- CuNi2Te2S4 (Cm, monoclinic): rVV10 (remark: doubtful: the cell and its end members may not have kept one structure) mixing energy relative to Ni2CuTe6 and Ni2CuS6 in the C2/m structure 31.68 meV/atom
- CuNi2Te4S2 (Cm, monoclinic): HSE06+D3(BJ) (remark: doubtful: the cell and its end members may not have kept one structure) mixing energy relative to Ni2CuTe6 and Ni2CuS6 in the C2/m structure 35.93 meV/atom
- CuNi2TeS5 (Cm, monoclinic): MACE-MPA-0 (machine-learned potential) (remark: doubtful: it includes the strain energy of another functional's geometry) mixing energy relative to Ni2CuTe6 and Ni2CuS6 in the C2/m structure 48.45 meV/atom